HSE06 predicts that Hf on Si's site next to interstitial O in alpha-quartz SiO2 (space group P3221) (charge -1, spin 1/2, about C1 symmetry, nucleus: O with 2 Si at 1.59 to 1.61 Å, 2.61 Å from the atom with the most spin) has a ¹⁷O A_iso of -11.7 MHz, an anisotropic ¹⁷O hyperfine coupling constant b (A∥ = a + 2b) of -2.82 MHz, a ¹⁷O quadrupole coupling constant of -5.71 MHz, an asymmetry of the EFG tensor of 0.01, an atomic spin population (Voronoi partitioning) of 0.016 electrons and a site-projected net spin of s character (PAW sphere) of 0.001 electrons.